Calculated properties

amorphous HfO2 with 6.7 OH per nm², HfCl4 adsorbed on a full inhibitor layer of trimethoxy(phenyl)silane (bound by SiPh(OMe)3 + H* → SiC8H11O2* + CH4O; 2.5 per nm²), less one molecule per cell,, 1.19 nm² cell by r2SCAN+rVV10 (remark: one patch of a glass that a learned potential made; the reference layer relaxed to a lower form) → minimum interatomic distance between Cl of the adsorbed molecule and Hf of the substrate surface 2.59 angstrom, minimum interatomic distance between Hf of the adsorbed molecule and O of the substrate surface 2.06 angstrom, Hf height of the precursor above the pristine layer's top heavy atom -4.3 angstrom, net Bader charge on the adsorbed molecule -0.16 e